## fluorine-terminated m-ZrO2(-111) with a F surface density of 18.0 nm⁻², reaction Zr(PEt3)* + 4 F* → Zr vacancy + ZrF4(PEt3)(g) at a top Zr atom (originally bonded to 6 F; already out on the surface, 6.4 Å from its lattice site), in a rebuilt form of the surface, 1.33 nm² cell
HSE06-D3(BJ)//r²SCAN+rVV10 results
remark: not checked against measurements; a state may be metastable; the surface has many rebuilt forms, and lower ones may exist; the surface is metastable, as it has a lower form
desorption energy (E_des) of the etch product: 3.50 eV